DFT results

Compound & Symmetry & Case & Method & Result \\
\hline
CsZr₂As₃O₁₂ & P2₁3, No. 198 & - & r2SCAN & net moment 0.0 μB per atom \\
CoTc₃(0001) surface & R3̄m, No. 166 & - & RPBE & adsorption energy of N by RPBE -1.03 eV \\
Ga3AsS3 & P2221 & carriers: holes & HSE06 with spin-orbit coupling where it matters, averaged at 300 K, over all directions & mean hole mass in HSE06 0.85 mₑ \\
Pd₂Ge & Pnma, No. 62 & - & r²SCAN+rVV10 & net moment 0.0 μB per atom \\
MgBaCs₂H₆ & Fm3̄m, No. 225 & - & a fit to the RPA's screening (on r²SCAN's bands) & inverse range of the screening 1.17 Å⁻¹ \\
HfIn₂I₆ & P2₁/c, No. 14 & Te_I & r²SCAN+rVV10, against HSE06's band edges & dopant acceptor level above the valence-band top 0.78 eV; defect's deepest level, from the nearer band edge 0.78 eV \\
Ti₁₉CuN₂₀ & Imma, No. 74 & - & r2SCAN & net moment 0.0 μB per atom \\
AlRu₆Ti₃Si₂(112̄) surface & C2/m, No. 12 & - & r2SCAN & surface energy 2.9 J/m² \\